DFT results

Q³ α-cristobalite SiO₂(101) surface (4.9 SiOH nm⁻²), band of the Si-O stretch of O bonded to Hf and Si (mixed with the Hf-O stretch of O bonded to Hf and Si; one mode per cell) at the reacting site before the step O-HfCl3* + H → O-HfCl2* + HCl (earlier: HfCl4 binds at O-H and loses Cl as HCl), 1.6 nm² cell
functional: DFT (PBEsol)
remark: not checked against measurements; rough, from few k-points
infrared intensity (per cell, summed over both in-plane directions): 300 km/mol

OH/Si(111) at 1 ML coverage (one OH atop each surface Si), band of the O-H stretch of OH bonded to Hf and Si (2 modes per cell) at the reacting site after the step O-H* + HfCl4 → O-HfCl3* + HCl, 1.2 nm² cell
functional: rev-vdW-DF2
remark: not checked against measurements; an idealized termination; the product may have lower forms
infrared intensity (per cell, field normal to the surface): 30 km/mol